DFT-LDA predicts that a 2D sheet of ordered HfTe0.75Se1.25 (remark: doubtful: it includes the strain energy of another functional's geometry) has a formation enthalpy of -1.04 eV/atom.
MACE-MPA-0 (machine-learned potential) gives trigonal Cr2CN in P-3m1, No. 164 a formation enthalpy of -0.26 eV/atom.
DFT (PBEsol) gives trigonal In3As2Sb in P3m1, No. 156 a formation enthalpy of -0.13 eV/atom.
SevenNet-0 (machine-learned potential) predicts that tetragonal ordered Hf0.25Zr0.5Ti0.25O2 in I-4, No. 82 has a formation enthalpy of -3.33 eV/atom.
DFT-LDA gives a 2D sheet of rhombohedral ordered In0.5Ga0.5Se in R3m, No. 160 (layer count 1) a formation enthalpy of -0.47 eV/atom.
DFT (PBE) gives orthorhombic NbVO5 in Pnma, No. 62 a formation enthalpy of -2.49 eV/atom.
DFT (r2SCAN) predicts that LaIrSi3 in I4mm (remark: doubtful: it includes the strain energy of another functional's geometry) has a formation enthalpy of -0.90 eV/atom.
DFT (PBE) gives monoclinic LaYNb2O8 in C2, No. 5 (remark: doubtful: it includes the strain energy of another functional's geometry) a formation enthalpy of -3.16 eV/atom.